Computed values

Formula, Symmetry, Case, Theory, Remark, Result, experiment
LaAs2FeO6, R3m, -, PET-OMat-S (machine-learned potential), -, volume per atom 17.3 Å3/atom, -
ordered AlP0.4As0.6, R3m, -, SevenNet-l3i5 (machine-learned potential), without LO-TO splitting, highest phonon wavenumber at q = 0 (without LO–TO splitting) 423 cm^-1, -
Nb5MoN6, P-6m2, -3% biaxial strain in the (0001) plane, DFT-LDA, -, "near-Fermi-level density of states (DOS, window half-width ≈ 0.4 eV) 0.263 states/eV per atom; E_strained − E_unstrained 46.96 meV per atom; mean in-plane stress σ∥ (positive = tensile) -25.17 GPa", -
hexagonal tungsten disilicide, P6222, "+2.4% biaxial strain in the (0001) plane, other dimensions held", GGA-PBE, -, lowest zone-centre optic mode frequency (negative when imaginary) 132.8 cm^-1, -
rock-salt TiC, Fm-3m, at 2.5 GPa, r²SCAN, -, lattice constant a 4.319 angstrom; density 4.935 g/cc; average nearest-neighbour interatomic distance 2.160 angstrom; shortest bond length from Ti to its first coordination sphere 2.160 angstrom; maximum distance from Ti to its first-shell neighbors 2.160 angstrom; relative volume variation -0.937 %, "TiC (B1 (NaCl), Fm-3m) at ambient pressure: a = 4.328 Å (MC_x); TiC (fcc, Fm-3m) at ambient pressure: density = 4.93 g/cm³"
Pb3SeTe2, C2/m, -, GGA-PBEsol, -, calculated energy gap 0.46 eV, -
Gd3MoC7, Cmcm, -, PBE+U, -, E_form 0.34 eV/atom, -
GeSi5C6, P3m1, -, DFT-LDA, -, volume per atom 10.5 Å3/atom, -
In4GaNAs4, I-4m2, -, PET-OMAD-S (machine-learned potential), -, volume per atom 24.1 Å3/atom, -
tin(IV) sulfide (SnS2), -, atomically thin sheet, HSE06@PBE, -, calculated minimum direct band gap 2.720 eV, -
famatinite-type Ga0.75Al0.25As, -, +1% biaxial strain in the (100) plane, GFN1-xTB (tight binding), -, lowest zone-centre optic mode frequency (negative when imaginary) 60.10 cm^-1, -
GaAl2P3, P3m1, -, HSE06@PBE, -, calculated energy gap 2.26 eV, -
HfMoSe4, P-3m1, +1.5% biaxial strain in the (0001) plane, PBE+D3(BJ), -, εzz (z normal to the (0001) plane) -0.637 %, -
ZrTaCSi, R3m, at 8 GPa, GGA-PBE, -, lattice constant a 3.179 angstrom; lattice constant c 19.87 angstrom; density 8.946 g/cc; average nearest-neighbour interatomic distance 2.329 angstrom; shortest bond length from Zr to its first coordination sphere 2.268 angstrom; maximum distance from Zr to its first-shell neighbors 2.268 angstrom, -
HfZrSi2O8, Pmmm, on the lattice of HfZrGe2O8, GGA-PBE, -, lowest zone-centre optic mode frequency (negative when imaginary) -318.1 cm^-1, -
2H-aluminium phosphide, -, -, PBE+D4, -, stiffness matrix element C13 43.44 GPa; stiffness matrix element C33 179.3 GPa; stiffness matrix element C44 38.51 GPa; polycrystalline Poisson's ratio ν (Hill average) 0.272; Vickers hardness HV from an empirical formula 7.128 GPa; polycrystalline longitudinal sound velocity 7.964 km/s, AlP (F-43m): microindentation hardness = 5.5 GPa